DFT results

crystal; space group; case; measured; method; remark; result
B1 AlN; -; +2.4% biaxial strain in the (001) plane; "unstrained AlN (P63mc): thermal conductivity = 260 W/(m K) (substrate ceramic), thermal conductivity = 170 W/(m K) (manufacturer's data); unstrained AlN (wurtzite, P63mc): thermal conductivity = 2.85 W/(cm K) (300 K, highest measured value)"; PET-OMat-S (machine-learned potential); -; "average κ_L at 300 K 42.97 W/(m K); κ_lat ⊥ c at 300 K 40.48 W/(m K); κ_ph ∥ c at 300 K 47.94 W/(m K); lattice thermal conductivity (κ_xx + κ_yy + κ_zz)/3 at 300 K with one isotope per element 42.99 W/(m K)"
GeSi₄; No. 166; -; Si0.8Ge0.2 (alloy, amorphous): optical gap = 1.62 eV (film, hydrogenated (a-Si1-xGex:H), glow discharge); PBE0; -; calculated VBM–CBM gap 1.74 eV
K2CdCl2Br2; I4/mmm; -; -; DFT-PBEsol; doubtful; directionally averaged hole effective mass (harmonic mean) 1.553 mₑ
HfSn2S5Se; Cm; -4.5% uniaxial strain along [001], other dimensions held; -; r²SCANh; -; calculated E_g (direct) 1.823 eV
RuPb₂; No. 140; at 4.5 GPa; -; hybrid DFT (HSE06); -; calculated VBM–CBM gap 0.00 eV
Ag2Zn2In2TeSe5; P1; -; -; DFT (r2SCAN); -; cell volume per atom 27.2 Å³ per atom
Al₂PAs; No. 156; +1.2% biaxial strain in the (0001) plane; -; GLLB-SC; -; calculated E_g (direct) 3.196 eV
TiAgCu; No. 107; on the lattice of ZrAgCu; -; AM05; -; magnetic moment per atom 0.13 Bohr magnetons per atom
Sr₂YLuAg₂Se₆; No. 8; -; -; hybrid DFT (HSE06); doubtful: it includes the strain energy of another functional's geometry; alloy formation enthalpy from the C2/m parent compounds SrYAgSe₃ and SrLuAgSe₃ -0.004 meV per atom
Ga4SiGe3O14; R-3m; -; -; r²SCAN+D3(BJ); -; directionally averaged hole effective mass (harmonic mean) 1.259 mₑ
AgPbBr₃; No. 1; -; -; DFT (r2SCAN); -; "⟨ε_∞⟩ 4.065; polarization-averaged long-wavelength refractive index 2.016"
ReB2-type RuB₂; No. 194; +2% uniaxial strain along [0001], other dimensions held; -; hybrid DFT (HSE06); -; "ΔE vs. the undeformed cell 10.03 meV per atom; uniaxial normal stress (compression negative) 17.57 GPa"
LaBiAl₂O₆; No. 44; +3% uniaxial strain along [100], other dimensions held; -; DFT (r2SCAN); without LO-TO splitting; ω_max(Γ) 738 cm-1
BaYAgS₃; No. 63; -; -; PET-OMAD-S (machine-learned potential); -; "Voigt–Reuss–Hill shear modulus 28.06 GPa; Young's modulus (Voigt–Reuss–Hill average) 71.91 GPa; Poisson's ratio (Hill) 0.281; polycrystalline longitudinal sound velocity 4.253 km s⁻¹; v_t (polycrystal) 2.347 km s⁻¹; Debye temperature Θ_D from the average sound velocity 272.3 K"
InGa₃Al₂N₆; No. 21; -; -; hybrid DFT (HSE06); -; calculated VBM–CBM gap 3.05 eV
Cd₂InSbO₆; No. 146; -; -; PET-OMat-S (machine-learned potential); -; "elastic constant C44 57.11 GPa; Poisson's ratio (Hill) 0.307; polycrystalline longitudinal sound velocity 5.573 km s⁻¹; v_t (polycrystal) 2.938 km s⁻¹; Debye temperature Θ_D from the average sound velocity 414.9 K"
Ba₂AuP; No. 225; -; -; MACE-MPA-0 (machine-learned potential); without LO-TO splitting; ω_max(Γ) 126 cm-1
half-Heusler ErPtBi; -; on the lattice of ErPtSb; -; PBEsol+SOC; -; magnetic moment per atom 0.86 Bohr magnetons per atom
Cd₃Ga₃Bi₃SeS₂; No. 8; -; -; SevenNet-0 (machine-learned potential); -; E_form -0.29 eV/atom
Al₅P₄As; No. 160; -; -; DFT-PBEsol; -; B_0 84 GPa
KNbCl₆; No. 148; at 8 GPa; -; GAM; -; static relative permittivity 10.3
Rb₂TlI₃; No. 71; +1.5% biaxial strain in the (001) plane, other dimensions held; -; HISS+SOC; -; "calculated E_g (direct) 3.840 eV; ΔE vs. the undeformed cell 1.776 meV per atom; mean biaxial stress (tension positive) 0.378 GPa"
CaYB₂O₆; No. 148; -; -; MACE-MPA-0 (machine-learned potential); -; "Voigt–Reuss–Hill shear modulus 31.49 GPa; Young's modulus (Voigt–Reuss–Hill average) 84.45 GPa; elastic constant C11 159.0 GPa; elastic constant C12 76.47 GPa; elastic constant C13 65.11 GPa; elastic constant C33 96.48 GPa"
TaMoVCrC₂; No. 99; +1% uniaxial strain along [110]; -; hybrid DFT (HSE06); -; "D(E) averaged from about 0.2 eV below to about 0.2 eV above E_F 0.420 states/eV per atom; ΔE vs. the undeformed cell 2.137 meV per atom; uniaxial normal stress (compression negative) 5.743 GPa"
Nb₂Zr₂C₃; No. 160; -; -; DFT-PBEsol; -; D(E) averaged from about 0.2 eV below to about 0.2 eV above E_F 0.462 states/eV per atom
La₂TaNb₃Co₄; No. 21; -; -; HSEsol+SOC; -; cell volume per atom 18.2 Å³ per atom
RbHgScF6; P312; -; -; DFT (r2SCAN); without LO-TO splitting; ω_max(Γ) 479 cm-1
Ta5Pt; Cmmm; -; -; HSE12s; -; B_0 228 GPa
W3TiN4; P3m1; -; -; DFT (r2SCAN); -; calculated VBM–CBM gap 0.00 eV
TiTaCo₂Ge₂; No. 99; -; -; DFT-PBEsol; -; "D(E) averaged from about 0.2 eV below to about 0.2 eV above E_F 0.549 states/eV per atom; Voigt–Reuss–Hill shear modulus 97.03 GPa; Young's modulus (Voigt–Reuss–Hill average) 250.2 GPa; elastic constant C11 289.4 GPa; elastic constant C12 154.9 GPa; elastic constant C13 127.7 GPa"
W₂Ti₄C₅Si; No. 156; -; -; optB88-vdW; -; D(E) averaged from about 0.4 eV below to about 0.4 eV above E_F 0.533 states/eV per atom
Na2MgCl4; Cmmm; -; -; WC; -; calculated E_g (direct) 5.386 eV